At the MACE-MPA-0 (machine-learned potential) level, Hf3Te2Se4 in #6 (remark: doubtful: it includes the strain energy of another functional's geometry) shows a ΔH_mix relative to HfSe2 (R-3m) and HfTe2 (R-3m) of 1.943 meV/atom.